Calculations on Ti2WNi (space group Fm-3m) (+0.5% uniaxial deformation along [001]) with EAM (force field) yield a softest optical mode frequency at q = 0 (negative if unstable) of 174.3 1/cm.
Calculations on Na2PoI6 (space group I4/m) with DFT (PBEsol) yield an electron band mass of 0.62 m₀.
With PET-OMAD-S (machine-learned potential), we obtain for wurtzite BeO (space group P63mc) (-1.5% uniaxial deformation along [0001]) a lattice thermal conductivity at room temperature, averaged over x, y and z of 342.6 W/(m K), an in-plane (⊥ c) lattice thermal conductivity at room temperature of 340.2 W/(m K), a c-axis lattice thermal conductivity at room temperature of 347.3 W/(m K) and an average lattice thermal conductivity of the isotopically pure crystal at room temperature of 349.1 W/(m K). As measured, unstrained BeO (P63mc) has a thermal conductivity of 270 W/(m K) (ceramic, 298 to 573 K) and a thermal conductivity of 260 W/(m K) (ceramic, 293 K). As measured, unstrained BeO (bromellite, P63mc) has a thermal conductivity of 370 W/(m K) (in the basal plane).
Calculations on Ti3Al (space group Pmmn) with r2SCAN+D3(BJ)+SOC yield a DOS within ~0.2 eV of EF of 0.808 states/eV per atom.
Calculations on Cd4MgS5 (space group R3m) with DFT (PBEsol) yield an electron band mass of 0.14 m₀.
With DFT (LDA), we obtain for RuCo2Si3 (space group P4/mmm) a V/N of 10.8 Å³ per atom.
With hybrid DFT (HSE06), we obtain for CsRbAuF6 (space group Cm) a calculated band gap of 0.00 eV.
With DFT (r2SCAN), we obtain for LuScS2BrCl (space group Pmm2) a calculated band gap of 2.47 eV.